Computed values

formula & space group & case & theory & remark & result \\
\hline
(010) Al$_{4}$Ni$_{2}$ScCa surface & Amm2 & slab thickness = 6.0 Å & r2SCAN & - & density of states within about 0.2 eV of the Fermi level 0.744 states/eV per atom \\
SnGe$_{4}$Si$_{9}$ & R3m & neutral germanium vacancy defect (next to 1 Ge and 3 Si), 42-site supercell, all Δμ = 0 relative to the elemental phases & LDA & doubtful: it includes the strain energy of another functional's geometry & formation energy 2.85 eV \\
(101) Zn$_{3}$PdRh$_{2}$ surface & P4/mmm & slab thickness = 11.3 Å & r2SCAN+D3(BJ)+SOC & - & computed band gap 0.00 eV \\
MoYN$_{3}$ & Pmc2$_{1}$ & - & SevenNet-l3i5 (machine-learned potential) & - & volume 13.5 Å³/atom \\
(100) VCuK$_{2}$Se$_{4}$ surface & Fddd & slab thickness = 5.5 Å & HSE06 & - & magnetic moment 0.12 μB/atom \\
In$_{2}$Pd$_{3}$La & P6$_{3}$/mmc & neutral indium vacancy defect, 36-site supercell, all Δμ = 0 relative to the elemental phases & r2SCAN+SOC & - & formation energy 1.98 eV \\
MnSc$_{2}$S$_{4}$ & Fd$\bar{3}$m & neutral scandium-on-manganese antisite, 28-site supercell, all Δμ = 0 relative to the elemental phases & PBEsol & not the ground state & formation energy -2.40 eV \\
MoWZr$_{2}$C$_{4}$ & P2/m & - & HSE06 & - & density of states within about 0.4 eV of the Fermi level 0.242 states/eV per atom \\
(001) B-tantalum(V) oxide surface & - & slab thickness = 13.4 Å & SG4 & - & ionization potential 8.29 eV \\
In$_{3}$Sc$_{2}$YN$_{6}$ & Pmm2 & zinc incorporated on the indium sublattice (site 1 of 3), 1 of 6 replaced & optB88-vdW & doubtful: it includes the strain energy of another functional's geometry & substitution energy 0.85 eV \\
SnAgBaNaSe$_{4}$ & I$\bar{4}$ & lead incorporated on the sodium sublattice, 1 of 4 replaced & PBEsol & - & substitution energy 2.02 eV \\
BiSn$_{2}$LiSe$_{4}$ & P2/m & neutral bismuth-on-lithium antisite, 32-site supercell, all Δμ = 0 relative to the elemental phases & r2SCAN+SOC & doubtful: it includes the strain energy of another functional's geometry & formation energy 2.40 eV \\
InIr$_{4}$Se$_{8}$ & I$\bar{4}$m2 & rhodium incorporated on the iridium sublattice, 1 of 8 replaced & r2SCAN+SOC & doubtful: it includes the strain energy of another functional's geometry & substitution energy -0.40 eV \\
NaZnSO4F & C2/c & - & r2SCAN & - & lattice constant a 6.638 Å; lattice constant b 8.617 Å; lattice constant c 7.083 Å \\
ScInCrO6 & Fmm2 & - & r2SCAN & - & computed band gap 1.95 eV \\
(11$\bar{2}$0) CdBeSSe surface & P3m1 & slab thickness = 17.1 Å & PBEsol+D3(BJ) & - & ionization potential 5.07 eV \\
W$_{2}$VSi$_{6}$ & I4/mmm & - & PET-MAD-S 1.6 (machine-learned potential) & without LO-TO splitting & highest zone-center phonon 453 cm-1 \\
Ge2Si & P1 & Bi substituting for Ge (site 2 of 8), 1 in 16 & r2SCAN & doubtful & substitution energy 1.55 eV \\
alpha-tungsten diphosphide & - & vanadium incorporated on the tungsten sublattice, 1 of 12 replaced & PBEsol & - & substitution energy -0.84 eV \\
AlIn$_{2}$Sc$_{2}$N$_{5}$ & R$\bar{3}$m & hafnium incorporated on the scandium sublattice, 1 of 8 replaced & SCAN+rVV10 & doubtful: it includes the strain energy of another functional's geometry & substitution energy 0.95 eV \\
Pd3Cu & P63/mmc & (10-10) surface, 9.3 Å film & rMS-RPBEl & - & work function 4.80 eV \\
AuAgIn4 & P4/mmm & (101) surface, 3.8 Å film & r2SCAN & doubtful & work function 4.01 eV \\
AlGa$_{4}$N$_{2}$As$_{3}$ & Cm & - & vdW-DF-C09 & - & density of states within about 0.4 eV of the Fermi level 0.106 states/eV per atom \\
(110) SnInAg surface & F$\bar{4}$3m & slab thickness = 9.3 Å & WC & - & density of states within about 0.2 eV of the Fermi level 0.361 states/eV per atom \\